Calculated properties

With optB86b-vdW, we obtain for ordered W₀.₂₅Mo₀.₇₅S₁.₅Se₀.₅ (Pm, #6) a hole effective mass (harmonic mean over directions) of 0.744 m₀. With PBE, we obtain for HfTa2Nb2C5 (R-3m) (-3% biaxial strain in the (0001) plane) a relative change in the (0001) interplanar spacing of 2.116 %. Calculations on In3GaSe4 (I-42m) with PBEsol yield a formation energy of -0.5 eV per atom. Calculations on TaNbO₅ (Pm, #6) with HSE06@PBE yield a calculated smallest valence-to-conduction band gap at the same k-point of 4.269 eV. Calculations on Ge₂Ga₂Te₅ (P3̄m1, #164) with rev-vdW-DF2 yield an average volume per atom of 27 A^3/atom. Calculations on hafnium trichloride (HfCl₃) (P6₃/mcm, #193) (at 2 GPa) with r²SCAN+D3(BJ) yield an a-axis lattice constant of 6.072 Å, a lattice parameter c of 5.845 Å, a mass per unit volume of 5.070 g/cm^3, an average nearest-neighbor distance ⟨d_NN⟩ of 2.498 Å, a shortest Cl–neighbor distance in the first coordination shell of 2.498 Å and a longest center-to-vertex distance in the Cl coordination polyhedron of 2.498 Å. With PBEsol, we obtain for ordered Ge₀.₅Si₀.₅O₂ (Cmmm, #65) (+2% biaxial strain in the (001) plane) an average volume per atom of 9 A^3/atom. Calculations on MoSiC₂ (P3m1, #156) with r2SCAN yield an average volume per atom of 12 A^3/atom.